BiTlMgCl6 in P312, no. 149, -2.4% (11-20) biaxial strain by N12 -> calculated smallest direct gap 3.667 eV